DFT results

TiTaWPt (P4mm)
functional: DFT-PBEsol
remark: without LO-TO splitting
highest-frequency Γ mode without LO–TO splitting: 288 cm-1

Sc4Sb3Se (Pmm2)
functional: DFT-PBEsol
remark: without LO-TO splitting
highest-frequency Γ mode without LO–TO splitting: 285 cm-1

Cd2Zn2S3Se (Cmm2)
functional: DFT-PBEsol
remark: without LO-TO splitting
highest-frequency Γ mode without LO–TO splitting: 293 cm-1

SnPb2SiO8 (Cmmm)
functional: PET-OMAD-S (machine-learned potential)
remark: without LO-TO splitting
highest-frequency Γ mode without LO–TO splitting: 712 cm-1

Na3AgI3Br (Pm-3m)
functional: SevenNet-0 (machine-learned potential)
remark: without LO-TO splitting
highest-frequency Γ mode without LO–TO splitting: 135 cm-1

YBS3 (C2/m), biaxially strained by +2.25% in the (001) plane, cell otherwise fixed
functional: PET-OMAD-S (machine-learned potential)
remark: without LO-TO splitting
highest-frequency Γ mode without LO–TO splitting: 660 cm-1

Cu4PtAl5 (P4/mmm)
functional: DFT-HSE06
remark: without LO-TO splitting
highest-frequency Γ mode without LO–TO splitting: 349 cm-1

CdWN2 (P63mc), constrained to the ZnWN2 lattice
functional: DFT-HSE06
remark: without LO-TO splitting
highest-frequency Γ mode without LO–TO splitting: 1023 cm-1

SrPb4Se5 (Immm)
functional: DFT-PBEsol
remark: without LO-TO splitting
highest-frequency Γ mode without LO–TO splitting: 158 cm-1

PbCdSn2Se4 (Pmmm)
functional: DFT (LDA)
remark: without LO-TO splitting
highest-frequency Γ mode without LO–TO splitting: 148 cm-1

Zr2Pt2AlSb (I-42d), constrained to the Zr2Ni2AlSb lattice
functional: DFT-PBEsol
remark: without LO-TO splitting
highest-frequency Γ mode without LO–TO splitting: 368 cm-1

SrMgAu2Zn2 (P-3m1)
functional: DFT-HSE06
remark: without LO-TO splitting
highest-frequency Γ mode without LO–TO splitting: 215 cm-1

Zn4SSe2Te (P3m1)
functional: PET-OMat-S (machine-learned potential)
remark: without LO-TO splitting
highest-frequency Γ mode without LO–TO splitting: 295 cm-1

HfRhCuZn (I-4m2)
functional: DFT-PBEsol
remark: without LO-TO splitting
highest-frequency Γ mode without LO–TO splitting: 203 cm-1

Lu3GeSe2 (Immm), constrained to the Sc3GeSe2 lattice
functional: DFT-PBEsol
remark: without LO-TO splitting
highest-frequency Γ mode without LO–TO splitting: 237 cm-1

Rb3TeF (Pm-3m), (001) in-plane biaxial strain of +1%
functional: DFT-HSE06
remark: without LO-TO splitting
highest-frequency Γ mode without LO–TO splitting: 183 cm-1